crystal & space group & system & method & remark & result \\
\hline
the aqueous equilibrium [TeO(H3SiO4)(OH)4]⁻ + H4SiO4 ⇌ [TeO(H3SiO4)2(OH)3]⁻ + H2O & - & ligand, in any protonation state: silicate & r²SCAN-D4/SMD//B3LYP-D4 with no outer waters & not checked against measurements, and ωB97M-V/SMD's mean absolute error on binding constants is 9.3 log units & common logarithm of the reaction equilibrium constant at 25 °C 0.8 \\
aqueous equilibrium [Ce(C2HO4)(H2O)8]³⁺ ⇌ [Ce(C2O4)(H2O)6]²⁺ + 2 H2O + H⁺ & - & ligand, in any protonation state: oxalate & PBE0-D3(BJ)/SMD//B3LYP-D4 with no outer waters and a literature proton hydration energy & the same calculation in ωB97M-V/SMD missed its lab check; the method's mean absolute error on like measurements is 4.1 log units & −log K$_a$ at 25 °C -12.6 \\
rutile tin dioxide & - & Ca substituting for Sn (CaSn), charge +1, spin 3/2, about Cs symmetry, nucleus: Ca with 6 O at 2.16 to 2.36 Å, part of the defect, 2.29 Å from the atom with the most spin & HSE06 & the ground state is unsure & quadrupole coupling constant e²qQ/h of ⁴³Ca -4.65 MHz; EFG asymmetry parameter η 0.76; net unpaired spin inside the atomic Voronoi polyhedron -0.010 electrons; PAW-sphere s spin population of the atom -0.004 electrons; net p-electron spin within the atom's projector augmented-wave sphere -0.002 electrons; d-projected spin magnetization within the atom's PAW sphere -0.008 electrons \\
iridium monosilicide & Pnma, No. 62 & MnP-type phase, lattice parameters b < a < c, shear deformation in the (101)[010] system with relaxation of the other stresses & RPBE & past the first instability in r2SCAN & true stress in shear at 17.5% strain 10.2 GPa; true stress in shear at 19.6% strain 10.4 GPa; true stress in shear at 21% strain 10.3 GPa; true stress in shear at 21.4% strain 10.2 GPa; true stress in shear at 21.9% strain 7.50 GPa; true stress in shear at 22.8% strain 6.69 GPa \\
m-hafnium oxide & - & defect pair of Sr substituting for Hf and interstitial Cu (Sr$_{Hf}$–Cu$_{i}$), charge 0, spin 1/2, about C1 symmetry, nucleus: O with 1 Cu at 1.91 Å, 2 Hf at 2.04 to 2.14 Å and 1 Sr at 2.36 Å, 1.91 Å from the atom with the most spin & HSE06 & - & ¹⁷O principal hyperfine coupling constant (smallest in magnitude) -24.0 MHz; principal component of A(¹⁷O) with the second-largest magnitude -24.2 MHz; ¹⁷O principal hyperfine coupling constant (largest in magnitude) -71.8 MHz; core-polarization contribution to the ¹⁷O isotropic hyperfine coupling constant 12.5 MHz \\
amorphous In-Ga oxide (In:Ga = 1:1) & - & In atom (bonded to 5 O; 3.75 Å from the defect) at an O vacancy holding two H (charge +2; as one H on metal and a hydroxyl; the missing O was bonded to 2 In and 1 Ga; nearest metals Ga at 1.8 Å, In at 2.3 Å, In at 2.9 Å, In at 3.7 Å and Ga at 3.7 Å) & LAK on r²SCAN geometries & such values missed their lab check, which had only other elements; a learned potential made the glass & C_Q(¹¹⁵In) 138 MHz \\
copper & Fm-3m, No. 225 & (100) cleavage with Rh replacing Cu atoms at the fracture plane, rhodium sheet concentration 3.92/nm², equivalent to 1 in every 4 primitive planar cells, neutral supercell, split at an interlayer distance of 1.79 Å & r²SCAN+rVV10 on r²SCAN geometries & not checked against measurements & relaxed work of separation W$_{sep}$ (both surfaces combined) 4.31 J/m² \\
4H-SiC(0001):H (1 ML H on the top Si layer) after substitution of 9.2 H nm⁻² by Cl & - & reaction H(surface) + HCl(g) → Cl(surface) + H2(g), 0.98 nm^2 surface supercell & r²SCAN+rVV10 & this method missed its lab check on metals; a rebuilt layer, which a real surface needn't reach; on the hexagonally stacked one of this polytype's two terraces & mean ΔE$_{rxn}$ from zero up to this coverage -0.69 eV; average reaction energy from 6.1 per nm² to this coverage -0.35 eV \\
the gas-phase dissociation ScCl2(OSiMe3) → ScCl2 + OSiMe3 & - & - & B2GP-PLYP-D3(BJ)//ωB97X-D3(BJ) & not checked against measurements & bond dissociation energy at 0 K 6.11 eV \\
aqueous OH⁻ attack on the Si-H bond of Si(SiH$_3$)F$_2$-H, a cluster model of silicon, in the presence of N(CH$_3$)$_4$⁺ & - & associative mechanism, not the lowest pathway located, 3 additional explicit waters, preformed etchant complex at 1 mol/L & PBE0-D3(BJ)/SMD//B3LYP-D4 & this method missed its lab check; rough, as a constrained structure stands in for a saddle & largest free energy barrier at 25 °C measured from the reactants or any preceding minimum 60.6 kJ mol⁻¹ \\
hydroxylated (0001) surface of wurtzite ZnO with 5.6 bridging OH groups per nm² & - & surface Zn atom (bonded to 3 O, and to C of the adsorbate; 1.0 Å below the adsorbate-free surface's top heavy atom) beside reacted GaEt3 (split into C4H10Ga (on O) and C2H5 (on Zn)), areal coverage of 0.92 per square nanometer & r²SCAN on r²SCAN+rVV10 geometries & the slab has an unscreened polarization field; other products may be lower & ground-state Bader charge of Zn 1.09 e; QTAIM charge of Zn in the presence of the core hole, including the hole's charge 1.65 e \\
bare GaAs(111)A(2×2) slab & - & reaction Sb(CH3)3(g) → Sb(CH3)2* + CH3* (dissociative adsorption; Sb(CH3)2 goes to the Ga atom and CH3 to the As atom) at two bonded surface atoms (bare Ga and bare As), periodic surface cell, 1.66 nm² & transition-state theory on rev-vdW-DF2//r²SCAN+rVV10 & r2SCAN+rVV10 missed its lab check on barriers; a structure isn't fully relaxed & log10 of the number of barrier crossings per second per free site from the gas at 1 Torr, 400 °C -11.6; log10 of the number of barrier crossings per second per free site from the gas at 1 Torr, 550 °C -9.2; log10 of the number of barrier crossings per second per free site from the gas at 1 Torr, 700 °C -7.4; base-10 logarithm of the rate constant (s⁻¹) at 400 °C, with the adsorbed state as the initial state -4.2; base-10 logarithm of the rate constant (s⁻¹) at 550 °C, with the adsorbed state as the initial state -1.0; base-10 logarithm of the rate constant (s⁻¹) at 700 °C, with the adsorbed state as the initial state 1.2 \\
formation of [Co(C$_3$H$_2$O$_4$)(H$_2$O)$_4$]⁺(aq) from [Co(C$_3$H$_3$O$_4$)(H$_2$O)$_5$]²⁺(aq) with release of H⁺ and H$_2$O into solution & - & ligand, in any protonation state: malonate & ωB97M-V/SMD//B3LYP-D4 with 12 explicit outer waters & this method missed its lab check; the method's mean absolute error on like measurements is 1.6 log units; a structure keeps a stray imaginary mode & −log K$_a$ at 25 °C -4.7; ΔG°_rxn(25 °C) -26.6 kJ mol⁻¹ \\
Ge(100)-(2×1), with one H on each dimer atom & - & etch step (*Ge)2GeI2 + I(g) → (*Ge)GeI3 + *Ge• (I• breaking the Ge-Ge back bond; once the site has reacted with 1 HI), 1.28 nm² cell & r²SCAN+rVV10 & - & product-state length of the new Ge-I bond 2.58 Å \\
orthorhombic-phase (100) Hf$_{0.5}$Zr$_{0.5}$O$_2$ on top of a-SiO$_2$ & - & O atom (bonded to 2 Hf at 2.06 to 2.59 Å and 2 Zr at 2.07 to 2.15 Å; 2.8 Å from the defect's centre; 2.9 Å into the orthorhombic Hf0.5Zr0.5O2 from the interface) at an O vacancy (charge +1; spin moment 1 μB; 4.5 Å into the orthorhombic Hf0.5Zr0.5O2 from the interface) in a stack & PBEsol ΔSCF on HSE06 geometries & atoms' shifts narrowly missed their lab check; one small model of the interface; the alloy is an ordered stand-in & initial-state (ground-state) contribution to the O 1s CLS vs. the mean line in pristine orthorhombic Hf$_{0.5}$Zr$_{0.5}$O$_2$ 0.29 eV; O 1s ΔBE, final-state part (ref. mean line inside defect-free o-Hf$_{0.5}$Zr$_{0.5}$O$_2$) 0.02 eV \\
(CH3)2NNH2 adsorbed on Ru(0001) precovered with 2.9 CH2CHCH2 per nm² & - & 1.02 nm² cell & rev-vdW-DF2 & - & nearest surface Ru distance from adsorbate N 2.19 Å; C–N bond length in the adsorbate 1.47 Å; N–N bond distance in the adsorbate 1.47 Å \\
hexagonal lanthanum oxide & - & vanadium substituting for La, spin state with total moment 1 μB for defect charge +1 and 2 μB for defect charge 0 & HSE06 & such barriers missed their lab check, and real ones can be far lower & classical electron-capture energy barrier from the crossing of the configuration-coordinate curves, initial charge +1 0.12 eV; activation barrier for capture of an electron at charge +1, Marcus model 0.11 eV \\
magnesium oxide & Fm-3m, No. 225 & Hf substituting for Mg (HfMg), charge state +1, 1 unpaired electron, free-carrier scattering neglected, defect concentration 1 × 10²⁰ cm⁻³ & r²SCAN + T-matrix and Boltzmann transport & this method missed its lab check on dopants that give free carriers; the defect's scattering is probably a little low; leaves out scattering by the defect's spin or reorientation & κ$_L$ (300 K, defect IFC perturbation only) 39.6 W m-1 K-1 \\
Si–N bond cleavage in SiF$_3$-N(CH$_3$)SiH$_3$ (a cluster model of SiCN) by H$_3$PO$_4$ in aqueous solution & - & 3 extra explicit H2O, [etchant] = 1 M, associative pathway & LC-ωPBE-D3(BJ)/SMD//B3LYP-D4 & this method missed its lab check & free energy of the pre-reaction complex with respect to the isolated reactants at 25 °C 30.3 kJ mol⁻¹; Gibbs free energy change at 25 °C from the separated reactants to transition state 1 (Si-O bond-forming step) 38.4 kJ mol⁻¹; ΔG(INT1, adduct) at 25 °C relative to separated reactants 15.4 kJ mol⁻¹; ΔG(separated reactants → TS2) at 25 °C (H transfer) 27.4 kJ mol⁻¹; relative Gibbs energy of the adduct INT2 (25 °C, separated reactants as zero) -17.8 kJ mol⁻¹; G(TS3, Si-O forming) − G(separated reactants) at 25 °C 7.2 kJ mol⁻¹ \\
ordered Ga$_{0.75}$Al$_{0.25}$P & P-43m, No. 215 & Fe substituting for Ga (FeGa), ordered alloy & DD-RSH-CAM & this method missed its lab check on levels & no-phonon line energy for electron trapping by the defect in charge state 0 1.43 eV; lattice relaxation energy for electron capture by the 0 charge state 0.13 eV; average phonon energy ⟨ħω⟩ for electron trapping at a defect of charge 0 41 meV; lower-bound Huang-Rhys factor for capture of an electron by the defect with charge 0 3.2; classical NMP barrier (e⁻ capture, initial charge state 0) 3.24 eV; free-to-bound emission peak (radiative electron capture, initial q = 0) 1.30 eV \\
Cl_O defect in a-In-Ga-Zn-O with a cation ratio of In:Ga:Zn = 4:2:3 & - & first shell of the O site before the defect is introduced: Zn at 2.08 Å, In at 2.11, 2.18 and 2.21 Å & HISS & a learned potential made the glass; not checked against measurements; one site in one model & Fermi level, counted upwards from the conduction band minimum, at which the ion takes two electrons and parts into a neutral O vacancy and a distant ion (charge +1) 0.23 eV \\
HCl on Al/Rh-terminated RhAl(110) in the presence of preadsorbed chlorine (6.9 × 10¹⁴ atoms/cm²) & - & cell cross-section 1.01 nm^2 & r²SCAN+rVV10//rev-vdW-DF2 & the same calculation in rev-vdW-DF2 missed its lab check on clean surfaces; an adsorbed state may be short-lived & adsorption energy, with more negative values meaning stronger binding -0.44 eV \\
bare (111)-oriented platinum surface & - & O atom (in C6H5CoO; bonded to C) of the adsorbed product of the step CoCp(CO)2 → Co(C5H5)(CO)* + CO*, areal coverage of 0.94 per square nanometer & RPBE ΔSCF on r²SCAN+rVV10 geometries & its lab check passed, but had no case like this; not fully relaxed in its magnetic state; the product may have lower forms & O 1s binding energy (referenced to the Fermi level, calibrated to one measured line) 531.06 eV \\
bixbyite indium oxide & - & defect pair of Si substituting for In and an O self-interstitial (Si$_{In}$–O$_{i}$), charge -1, C1 symmetry, local vibrational mode: the 2nd highest of 6 found about its light atoms, mainly a stretch of O-Si & RPBE at r²SCAN's lattice & its lab check passed, but had no case like this; further local modes may be missing & harmonic frequency 897 1/cm \\